Calculated properties

According to TASK, near-interfacial V_O in an amorphous La₂O₃/SiO₂ bilayer, both layers amorphous (1.6 Å into the a-SiO₂ from interface 1) (remark: one site in one model; a metastable level in HSE06; a nearby site is lower; a lower state of another sort isn't counted; the same calculation in HSE06 missed its lab check) has a (+1/0) charge transition level above the VBM of amorphous La₂O₃ of 0.32 eV.